First-principles data

According to LAK on r²SCAN geometries, an O atom (bonded to 2 Ga and 1 Zn; 3.23 Å from the defect) at an O vacancy (charge 0; the missing O was bonded to 2 In, 1 Ga and 1 Zn; nearest metals In at 1.9 Å, Zn at 2.0 Å, Ga at 2.0 Å, In at 2.1 Å and Zn at 3.3 Å) in amorphous InGaZnO4 (a-InGaZnO4) (remark: such values missed their lab check; a learned potential made the glass) has a quadrupole coupling C_Q of ¹⁷O of 4.11 MHz.